HSE06 on r²SCAN+rVV10 geometries predicts that an anti-aligned CdI2 bilayer in the AbC AcB registry (sites lettered from the bottom, anions in capitals) (remark: not checked against measurements) has an atom-averaged electrostatic potential of the upper layer minus that of the lower layer of 4.0 mV.

HSE06 on r²SCAN+rVV10 geometries predicts that a bilayer of α-In2Se3-type In2S3 (fourfold side down) on α-In2Se3-type In2S3 (fourfold side up) in AcBbA BcCaB stacking (under a vertical pressure of 1 GPa, sites lettered from the bottom, anions in capitals) (remark: not checked against measurements; a layer's own planes slip at some shifts, so it may keep its form only by symmetry) has an atom-averaged electrostatic potential of the upper layer minus that of the lower layer of 27.3 mV.